* Ta (Im-3m, cubic), Pd on Ta's site at the ⟨100⟩ edge dislocation, slip vector ⟨100⟩ on (011), line sense along ⟨011⟩, one defect per 9.3 Å of dislocation length: GGA-PBEsol Pd nearest-neighbour distance at the dislocation core 2.63 angstrom, Loewdin partial charge of the palladium atom at the dislocation core 0.39 e, distance from the dislocation core center to the most stable site 1.3 angstrom, Voronoi excess volume of its most favourable core site before segregation -9.6 %